When F substituting for S (site 1 of 2) in TaS2 (R-3m) (1 in 16) is calculated with rVV10, the energy of substitution is -1.83 eV.
We ran r²SCAN+SOC on Ge at the C position (next to 2 Mo, 1 Ti and 3 Zr) in Zr$_{2}$TiMoC$_{4}$ (P$\bar{1}$) (1 in every 16 substituted) (remark: doubtful: it includes the strain energy of another functional's geometry) and found that its energy of substitution is 2.50 eV.
When Cd substituting for Tl in Na2TlInS4 (P2/m) (1 in 4) is calculated with r²SCAN+D3(BJ), the energy of substitution is -0.03 eV.
When Cs at the Rb position in RbCu$_{2}$I$_{3}$ (Pnma) (1 in every 8 substituted) is calculated with PET-MAD-S 1.6+D3(BJ) (machine-learned potential), the energy of substitution is -0.10 eV.
We ran HSE06 on Cd substituting for In (site 4 of 4) in In4Ga2N3As3 (P3m1) (1 in 16) (remark: doubtful: it includes the strain energy of another functional's geometry) and found that its energy of substitution is 0.35 eV.
We ran PET-OMat-S (machine-learned potential) on Ru at the Pd position (next to 6 Ge, 2 Ni and 2 Pt) in PtPd$_{2}$Ni$_{5}$Ge$_{8}$ (Pm) (1 in every 4 substituted) and found that its energy of substitution is 0.38 eV.
When H substituting for O (site 4 of 8) in SiO2 (C2/m) (1 in 24) is calculated with r²SCAN+D3(BJ)-ATM (remark: doubtful: it includes the strain energy of another functional's geometry), the energy of substitution is 7.09 eV.
We ran r2SCAN on C substituting for N (site 1 of 3) in HfNb2N3 (P-6m2) (1 in 24) and found that its energy of substitution is 1.38 eV.
When Sb at the Ga position in SC16 gallium monoarsenide (1 in every 32 substituted) is calculated with r²SCAN+SOC (remark: doubtful: it includes the strain energy of another functional's geometry), the energy of substitution is 1.38 eV.
When Sn at the Sb position (site 6 of 8) in In$_{3}$GaSb$_{4}$ (Cm) (1 in every 24 substituted) is calculated with PET-MAD-S 1.6 (machine-learned potential), the energy of substitution is 0.82 eV.
When Mg at the Si position in copper(II) metasilicate (Pmma) (1 in every 8 substituted) is calculated with HSE06 (remark: not the ground state; doubtful: it includes the strain energy of another functional's geometry), the energy of substitution is 5.53 eV.
When Sn at the Al position in BaZn$_{3}$Al$_{4}$ (P4/mmm) (1 in every 16 substituted) is calculated with optB88-vdW (remark: doubtful: it includes the strain energy of another functional's geometry), the energy of substitution is 0.24 eV.
We ran SevenNet-l3i5 (machine-learned potential) on O at the S position in CuBS$_{2}$ (I$\bar{4}$2d) (1 in every 16 substituted) and found that its energy of substitution is -1.66 eV.
We ran r2SCAN on In at the Cd position in Mg$_{3}$CdO$_{4}$ (Cmmm) (1 in every 4 substituted) and found that its energy of substitution is 1.14 eV.
We ran HSE06 on Fe at the Rh position in Y$_{2}$IrRh (P4/mmm) (1 in every 8 substituted) (remark: doubtful) and found that its energy of substitution is 2.02 eV.
When Ru at the Al position (site 2 of 2) in D022 titanium trialuminide (I4/mmm) (1 in every 27 substituted) is calculated with PBEsol, the energy of substitution is 0.40 eV.
We ran MS-B86bl on Nb at the Ta position in MgTaNi$_{2}$ (P4/mmm) (1 in every 8 substituted) (remark: doubtful: it includes the strain energy of another functional's geometry) and found that its energy of substitution is 0.19 eV.
We ran r2SCAN on C at the N position (5-fold site) in Li$_{4}$Sr$_{3}$Ge$_{2}$N$_{6}$ (C2/m) (1 in every 18 substituted) and found that its energy of substitution is 2.95 eV.
We ran MACE-MPA-0 (machine-learned potential) on La at the Y position in Y$_{2}$ScAlN$_{4}$ (C2/m) (1 in every 8 substituted) (remark: doubtful: the cells may differ in a second way, such as a distortion that only some of them made, so their differences needn't come from the stated change) and found that its energy of substitution is 1.00 eV.
We ran vdW-DF3-opt1 on Sb at the Sn position (site 1 of 2) in SnSiGe$_{2}$ (Pmc2$_{1}$) (1 in every 8 substituted) (remark: doubtful: it includes the strain energy of another functional's geometry) and found that its energy of substitution is 0.52 eV.
We ran PET-MAD-S 1.6 (machine-learned potential) on Ag at the Zn position in Y$_{2}$CuZnAs$_{2}$O$_{2}$ (P$\bar{4}$m2) (1 in every 4 substituted) and found that its energy of substitution is 1.10 eV.
When N at the O position in barium ferroniobate (Fm$\bar{3}$m) (1 in every 24 substituted) is calculated with N12 (remark: not the ground state; doubtful: it includes the strain energy of another functional's geometry), the energy of substitution is 4.25 eV.
We ran rVV10 on P at the S position (site 3 of 4) in WSnS$_{4}$ (P$\bar{3}$m1) (1 in every 24 substituted) and found that its energy of substitution is 1.52 eV.
When Pb substituting for Ge in Sc4GeS2 (P21/m) (1 in 4) is calculated with HSE06, the energy of substitution is 0.91 eV.
We ran PET-OMat-S (machine-learned potential) on Pb at the Si position in C54 titanium disilicide (1 in every 24 substituted) and found that its energy of substitution is 2.55 eV.
When Ni substituting for Co (site 1 of 5) in Fe3Co5 (P4mm) (1 in 20) is calculated with r²SCAN+rVV10 (remark: doubtful: it includes the strain energy of another functional's geometry), the energy of substitution is 0.27 eV.
When B at the Si position (site 2 of 5) in SnSi$_{5}$C$_{6}$ (Cm) (1 in every 15 substituted) is calculated with MACE-MPA-0 (machine-learned potential), the energy of substitution is 1.69 eV.
We ran r²SCAN+SOC on Au at the Pt position in BaMgPt$_{2}$Zn (I$\bar{4}$m2) (1 in every 10 substituted) (remark: doubtful: it includes the strain energy of another functional's geometry) and found that its energy of substitution is 0.27 eV.
We ran HSE06 on Cu at the Pd position (6-fold site) in MgPd$_{3}$O$_{6}$ (Cmmm) (1 in every 12 substituted) (remark: doubtful: it includes the strain energy of another functional's geometry) and found that its energy of substitution is 1.29 eV.
When Mn at the Hf position in Hf$_{2}$Ta$_{3}$Nb$_{3}$C$_{8}$ (C2/m) (1 in every 4 substituted) is calculated with HSE06, the energy of substitution is 3.63 eV.
When Co at the Rh position in rhodium triarsenide (Im$\bar{3}$) (1 in every 8 substituted) is calculated with r²SCAN+rVV10, the energy of substitution is 0.86 eV.
We ran r2SCAN on Mg at the Sc position in ScRh$_{3}$B$_{4}$ (P6$_{3}$/m) (1 in every 4 substituted) and found that its energy of substitution is 2.06 eV.